cubic Ta4AlSe8 in No. 216
functional: r²SCAN
Al-3p N(E_F) per eV per Al atom: 0.099
Ta-5d N(E_F) per eV per Ta atom: 1.45
Se-4p N(E_F) per eV per Se atom: 0.11

ScZrZn in I4mm
functional: r²SCAN
average QTAIM charge of Sc: 1.24 e
average QTAIM charge of Zr: 0.02 e
average QTAIM charge of Zn: -1.26 e

orthorhombic VDyB4 in No. 55
functional: r²SCAN
Dy 5d PDOS per atom integrated over occupied states: 2.1
occupied Dy 5d band center relative to the Fermi level: -3.61 eV
V 3d PDOS per atom integrated over occupied states: 3.8
occupied V 3d band center relative to the Fermi level: -2.21 eV
B 2p PDOS per atom integrated over occupied states: 2.5
occupied B 2p band center relative to the Fermi level: -4.07 eV

trigonal Sn3Ca9N2 in No. 164
functional: r²SCAN
Ca-3d N(E_F) per eV per Ca atom: 0.26
Sn-5s N(E_F) per eV per Sn atom: 0.005
Sn-5p N(E_F) per eV per Sn atom: 1.26
N-2p N(E_F) per eV per N atom: 0.059

orthorhombic In3Nb13 in No. 38
functional: r²SCAN
remark: metallic, and in good metals electrons carry most of the heat
B/G ratio: 3.73
longitudinal sound velocity v_L: 4.97 km/s
v_t: 2.21 km/s
Debye velocity: 2.49 km/s
Debye characteristic temperature: 279 K
κ_min: 0.74 W/m-K

trigonal SbSe in No. 164
functional: r2SCAN+rVV10
remark: metallic, and in good metals electrons carry most of the heat
B/G ratio: 1.65
longitudinal sound velocity v_L: 3.23 km/s
v_t: 1.87 km/s
Debye velocity: 2.07 km/s
Debye characteristic temperature: 203 K
κ_min: 0.42 W/m-K

orthorhombic InCuTlF6 in No. 74
functional: r2SCAN+U
formation enthalpy: -2.31 eV atom⁻¹

Y3Cu4Zn2 in C2/m
functional: r²SCAN
formation enthalpy: -0.29 eV atom⁻¹